Calculations on cubic Zn$_{9}$Mn$_{4}$ (I-43m) with r2SCAN (remark: metallic, and in good metals electrons carry most of the heat) yield a bulk over shear modulus of 1.98, a longitudinal sound speed of 4.48 km/s, a transverse sound speed of 2.46 km/s, a mean sound speed of 2.74 km/s, a Debye temperature of 336 K and a minimum lattice thermal conductivity of 0.89 W/(m K).
Calculations on BaHgBr6 (P2/m) with r2SCAN+rVV10 yield an electron density of states mass of 1.7 m_e, an effective density of conduction states at 300 K of 5.4e+19 per cm³, a distance to the next conduction band of 0.86 eV, a hole mass of 0.60 m_e, a hole density of states mass of 2.5 m_e and an effective density of valence states at 300 K of 9.9e+19 per cm³.
With r2SCAN, we obtain for trigonal Au$_{2}$Pd$_{2}$Mo (P-3m1) a permittivity at 633 nm (ε1) of -8.5 and a permittivity at 633 nm (ε2) of 20.
With r2SCAN+rVV10, we obtain for TaVS4 (P2/m) a mean Bader basin volume (Ta) of 11.6 Å³, a mean Bader basin volume (V) of 9.1 Å³ and a mean Bader basin volume (S) of 24.2 Å³.
Calculations on monoclinic C$_{10}$H$_{18}$O$_{7}$ (P2$_{1}$) with r2SCAN+rVV10 yield a formation energy of -0.48 eV per atom.
Calculations on monoclinic K$_{2}$CAsPO$_{7}$ (P2$_{1}$/m) with r2SCAN+SOC yield a valence spin splitting of 0.00 meV, a valence spin splitting coefficient α of 0.00 eV Å, a conduction spin splitting of 0.00 meV and a conduction spin splitting coefficient α of 0.00 eV Å.
With r2SCAN+rVV10, we obtain for La8P3NTe4 (R-3m) a colour CIELAB (L*) of 58, a colour CIELAB (a*) of -5, a colour CIELAB (b*) of -2 and a colour CIELAB (C*) of 6.
Calculations on tetragonal Al$_{4}$Au$_{4}$Ca (P4$_{2}$/nmc) with r2SCAN yield a mean Bader basin volume (Ca) of 15.1 Å³, a mean Bader basin volume (Au) of 31.0 Å³ and a mean Bader basin volume (Al) of 8.5 Å³.
With r2SCAN+rVV10, we obtain for monoclinic U$_{2}$LiCs$_{3}$Te$_{6}$ (C2/m) a states at the Fermi level per eV per atom of its element (U 6d) of 0.060, a states at the Fermi level per eV per atom of its element (U 5f) of 0.96, a states at the Fermi level per eV per atom of its element (Te 5s) of 0.004 and a states at the Fermi level per eV per atom of its element (Te 5p) of 0.066.
With r2SCAN+U, we obtain for monoclinic Ti$_{2}$MnO$_{5}$ (C2/c) a magnetic moment of 0.00 μB per atom.
With r2SCAN+rVV10 shifted to the HSE06 gap, we obtain for C14H16ClNO2 (P21) a refractive index at 589 nm (at 45° from c) of 1.63, a refractive index at 589 nm (at 37° from a) of 1.76 and a refractive index at 589 nm (along b) of 1.78.
With r2SCAN+rVV10 shifted to the HSE06 gap, we obtain for Cd2GeCl6 (P-31m) an onset of direct absorption at 1 per μm of 4.47 eV, a calculated onset above band gap of 0.47 eV, an onset of direct absorption at 10 per μm of 4.87 eV, a direct absorption at 589 nm of 0.00 per μm and an efficiency of an ideal solar cell 0.5 μm thick by direct absorption of 0.0 %.
Calculations on monoclinic GaZn$_{11}$Zr (C2/m) with r2SCAN yield an electrons per atom (filled shells, Ga 4p) of 3.6 and a band centre from the Fermi level (filled shells, Ga 4p) of -4.49 eV.
With r2SCAN+rVV10, we obtain for monoclinic Bi$_{4}$Mg$_{2}$Ba$_{3}$ (C2/m) a states at the Fermi level of 0.13 per eV per atom.
Calculations on orthorhombic In$_{8}$Au$_{2}$Pt$_{3}$ (Cmmm) with r2SCAN yield a unscreened plasma energy of free electrons of 5.76 eV, a least unscreened plasma energy over polarisations of 5.34 eV, a lowest plasmon of 11.90 eV, a plasmonic quality −ε1/ε2 at 633 nm of 0.48, a sunlight absorbed by an opaque piece of 30 % and a daylight through a 10 nm film of 22 %.
With r2SCAN, we obtain for Eu-151 Mossbauer data on hexagonal Ni$_{4}$EuB (P6/mmm) a mean isomer shift against EuF3 of -2.5 mm/s.